DFT results

## ScRh6Ir (Fm-3m, #225)
r2SCAN results
formation enthalpy: -0.39 eV atom⁻¹

## Cs4Y3ScTe8 (R-3m, #166)
r²SCAN+rVV10 results
formation enthalpy: -1.62 eV atom⁻¹

## CoIrGe4 (P4/mmm, #123)
r2SCAN results
formation enthalpy: -0.10 eV atom⁻¹

## SrRhSn (C2/m)
r2SCAN results
formation enthalpy: -0.67 eV atom⁻¹

## CaAu4Ge (Pmma)
r2SCAN results
formation enthalpy: -0.36 eV atom⁻¹

## Y2ScAl (P4mm)
r2SCAN results
formation enthalpy: -0.20 eV atom⁻¹

## TiCoPtIn (F-43m, #216)
r2SCAN results
formation enthalpy: -0.57 eV atom⁻¹

## Mn2Al3Si (Fd-3m, #227)
r2SCAN results
formation enthalpy: -0.23 eV atom⁻¹